Calculated properties

Calculations on the (110) surface of SiSe2 [I-42d] (8.5 Å film) with DFT (PBE) yield a valence band maximum below the vacuum level of 6.16 eV. Calculations on PbSi₂Ge₃ [I4̄m2] with DFT (PBE) yield a wavenumber of the lowest-lying optical phonon at the Brillouin zone centre (negative if imaginary) of 43.91 cm-1. Calculations on the (112̄0) face of AlGaInAs₃ [P3m1] (8.3 Å film) with PBEsol+D3 yield a valence band maximum below the vacuum level of 5.13 eV. With DFT (r2SCAN), we obtain for an I(Te) center in TlAgTe [Pnma] (1 in 8) a lattice parameter a of 8.729 Å, a cell parameter along the b axis of 5.025 Å, a c of 7.934 Å, an average distance from the dopant site to its 4 nearest neighbors of 3.232 Å and an atomic volume change ΔΩ/Ω0 of 1.757 %. Calculations on the (010) surface of Zr2NbCN2 [Imm2] (9.0 Å film) with DFT (r2SCAN) yield a calculated band gap Eg of 0.00 eV. With PBE+D3(BJ), we obtain for ordered Hf₀.₅Zr₀.₅S₂ [C2/m] a volume per atom of 21.7 Å3/atom. With DFT (r2SCAN), we obtain for the (112̄0) face of TaP (tantalum monophosphide) [P6̄m2] (11.5 Å film) a density of states within about 0.2 eV of the Fermi energy of 0.337 states/eV per atom. With DFT (PBE), we obtain for Fe substituting for Hf in BaHfO2S [P4mm] (1 in 8) (remark: doubtful) a calculated widest band gap in the vicinity of the Fermi level of 0.761 eV. Calculations on a two-dimensional (2D) nanosheet of Pt₂SnS₂Te₄ with DFT (r2SCAN) yield a valence band maximum below the vacuum level of 5.55 eV. With DFT (PBEsol), we obtain for CdFeNa₂As₂ [P4̄m2] a lattice parameter a of 4.144 Å, a c of 7.211 Å, a mass density of 4.883 g cm⁻³, an average nearest-neighbor distance ⟨dNN⟩ of 2.766 Å and an average distance d_avg from Cd to the 8 nearest atoms of 2.778 Å. Calculations on a C(N) center (next to 1 In and 5 Sc) in InSc₅N₆ [C2/m] (1 in 12) with DFT (r2SCAN) (remark: doubtful: it includes the strain energy of another functional's geometry) yield a substitutional energy of 3.95 eV. Calculations on a Nᵢ× center in ordered Hf₀.₂₅Ti₀.₇₅N [R3̄m] (32-atom cell, from the pure elements) with DFT (r2SCAN) yield a defect formation energy of 4.35 eV.